First-principles data

Q: What does HSE06 give for O vacancy in the vicinity of the a-SiO₂/a-Al₂O₃ interface (interface 1, depth 4.4 Å into a-Al₂O₃, 3 aluminum neighbors) (remark: one site in one model; a metastable level; includes a wider rearrangement of the stack; not converged with the cell's size; a lower structure may be missing; this method missed its lab check; includes rebonding)?
A: The ε_vert(+1→+2) − E_VBM(a-Al₂O₃) is 1.82 eV, the E(q = +2, geometry of q = +1) − E(q = +2, relaxed geometry) is 1.92 eV and the mass-weighted displacement ΔQ between charge states +2 and +1 is 14.2 amu^½ Å.